First-principles data

* C13H14O7 [C2/c, monoclinic]: r²SCAN+rVV10 distance between the nearest hydrogen and oxygen atoms 0.97 Å, distance between the nearest carbon and hydrogen atoms 1.08 Å, distance between the nearest carbon and oxygen atoms 1.28 Å, dNN(C–C) 1.37 Å